Calculated properties

* KHCl2 (I4/mcm): HSE06 theoretical E_g (direct) 7.051 eV, m_h* (harmonic average over directions) 1.336 mₑ
* GaRu2V (Pm-3m): MS0 energy difference ΔE with respect to the Fm-3m ordered configuration 61.28 meV atom⁻¹
* AlN (Fm-3m), +1.5% uniaxial strain along [001], other dimensions held: rVV10 m_h* (harmonic average over directions) 0.625 mₑ, E_strained − E_unstrained 2.184 meV atom⁻¹, stress along the uniaxial loading direction (positive for tension) 5.382 GPa
* Ni3Cd (Pmm2), on the lattice of Ni3Ag: HSE06 density of states N(E) averaged over approximately E_F ± 0.2 eV 0.297 states/eV per atom, near-E_F spin polarization -18.80 %, highest spin moment of any atom 0.913 Bohr magnetons
* β-Li3N: BLYP m_h* (harmonic average over directions) 1.070 mₑ
* MnKAgTe2 (I-4m2): PBEsol m_h* (harmonic average over directions) 0.534 mₑ, highest spin moment of any atom 3.974 Bohr magnetons
* MnMg2IBr5 (Cm), opposite spins on successive (010) layers: r2SCAN (remark: doubtful: it includes the strain energy of another functional's geometry) total energy relative to the ferromagnetically initialized calculation -1.08 meV per Mn atom
* Cd7S2Se2Te3 (R3m): r2SCAN electron band mass 0.09 mₑ